Calculated properties

1. phenacite-type Zn2GeO4, ε_[0001] = -1%, uniaxial: r²SCAN E(ε) − E(0) 0.710 meV atom⁻¹, stress along the uniaxial loading direction (positive for tension) -1.700 GPa
2. orthorhombic Ge5Si4C (space group Imm2), +3% biaxial strain parallel to (001): r²SCAN density of states N(E) averaged over approximately EF ± 0.2 eV 0.035 states/eV per atom, E(ε) − E(0) 17.77 meV atom⁻¹, direction-averaged in-plane stress σip (positive for tension) 4.829 GPa
3. monoclinic Ta3Hf2Cr3C8 (space group P2/m): PET-OMat-S (machine-learned potential) bulk modulus B 247 GPa
4. orthorhombic GaCo3 (space group Cmcm), lattice parameters set to Co3Si values: HSE06 (remark: doubtful: it relaxed to a cell whose proportions differ from the given one's by over 8%) magnetization M 1.29 μ_B/atom
5. tetragonal MoV2Si2 (space group P4/mbm): HSE06 elastic stiffness c33 336.0 GPa, elastic stiffness c44 144.7 GPa, Poisson's ratio (Voigt–Reuss–Hill average) 0.247, vL (polycrystal) 7.987 km/s, polycrystalline transverse sound velocity 4.631 km/s, Debye temperature ΘD from the average sound velocity 647.4 K
6. LaPdInGa2 (space group Imm2), +1.5% biaxial strain in the (100) plane: r²SCAN density of states N(E) averaged over approximately EF ± 0.2 eV 0.463 states/eV per atom, E(ε) − E(0) 4.509 meV atom⁻¹, direction-averaged in-plane stress σip (positive for tension) 2.109 GPa
7. orthorhombic NbSr3N3 (space group Cmcm): SCAN0 calculated E_gap 2.44 eV
8. Ca2WSeO8 (space group P2/c): r²SCAN me* 1.07 m_e
9. monoclinic C28H16N2 (space group C2/c), sheared by +3.6% between the [010] and [001] axes: HSE06+D3(BJ) (remark: doubtful: the cell isn't fully relaxed) calculated E_gap 2.17 eV
10. monoclinic NbSn2HfS8 (space group C2/m): PET-OMAD-S (machine-learned potential) lowest zone-center optical phonon frequency (negative if imaginary) 19.17 1/cm
11. orthorhombic Sn2Li2La3 (space group Immm): r²SCAN first-shell Sn bond distance (max.) 2.735 Å
12. tetragonal GaNiSe2 (space group P-4m2), at 1.5 GPa: mBEEF calculated E_gap 0.00 eV